Computed values

formula; symmetry; case; method; result
4H-carborundum; -; (V_Si + Cl_C) complex, 4H polytype, charge 0, spin 1/2, on the hexagonal site of C and the quasi-cubic site of Si, about C1 symmetry, nucleus: C with 3 Si at 1.83 to 1.84 Å, with the most spin; PBEsol on HSE06 geometries; "¹³C isotropic hyperfine parameter a_iso 59.0 MHz; ¹³C anisotropic hyperfine parameter b (A∥ = a + 2b) 41.1 MHz; local spin population from Voronoi analysis 0.469 electrons"
C; Fd-3m; B on C's site next to a vacancy of C, charge -1, spin 1, about C3v symmetry, nucleus: C with 4 C at 1.54 to 1.55 Å, 2.45 Å from the atom with the most spin, mean of 6 alike; HSE06; "¹³C isotropic hyperfine parameter a_iso 14.2 MHz; ¹³C anisotropic hyperfine parameter b (A∥ = a + 2b) 2.02 MHz; local spin population from Voronoi analysis 0.030 electrons; l = 0 projected spin population in the atom's PAW sphere 0.004 electrons; PAW-sphere p spin population of the atom 0.019 electrons"